We ran HSE06 on a cobalt substitutional on calcium (CoCa) in cubic Ca2Ta2O7 (space group #227) (substitution level 1/8) and found that its calculated gap between filled and empty levels is 3.642 eV, its net spin moment of the cell is 3 μB and its largest spin moment on one atom is 2.605 μB. When orthorhombic La2AgCu(010) (space group #31) (15.0 Å thick film) is calculated with HSE12, the work function is 2.43 eV. We ran r2SCAN on tetragonal Ca2Ru2BC (space group #99) and found that its elastic Debye temperature is 328.8 K. When tetragonal Ti2CoIrAs2 (space group #115) is calculated with MS1, the energy of mixing from TiIrAs and TiCoAs in the F-43m structure is 23.74 meV/atom. When rhombohedral Y5N(11-20) (space group #166) (3.5 Å thick film) is calculated with WC, the surface energy is 1.38 J/m2. We ran MACE-MPA-0+D3(BJ) (machine-learned potential) on neutral rubidium on the silver site (RbAg) in monoclinic RbKAgP (space group #11) (32-atom host supercell, chemical potentials taken from the elemental phases) and found that its formation energy is 1.67 eV. We ran vdW-DF2 on tetragonal ordered Hf0.5Ti0.5PdGe2 (space group #99) and found that its density of states within about 0.4 eV of the Fermi level is 0.585 states/eV per atom. We ran HSE06@PBE on rhombohedral ordered ZnS0.5Te0.5(11-20) (space group #160) (4.0 Å thick film) and found that its ionization energy is 6.40 eV. When vacancy-ordered double perovskite Cs2HfBr6(111) (space group #225) (18.7 Å thick film) is calculated with HSE12s, the calculated smallest direct gap is 4.646 eV. We ran HSE12 on a neutral vacant molybdenum site (VMo) in tetragonal MoGeO4 (space group #109) (supercell of 24 atoms) and found that its net spin moment of the cell is 2 μB and its largest spin moment on one atom is 0.625 μB. We ran r2SCAN on tetragonal Ba3Y2O6 (space group #139) and found that its formation energy is -3.29 eV/atom. When a calcium substitutional on lanthanum (CaLa) (next to 12 La) in cubic La7Zr (space group #225) (substitution level 1/28) is calculated with PET-OMAD-S (machine-learned potential), the substitution energy is 0.20 eV.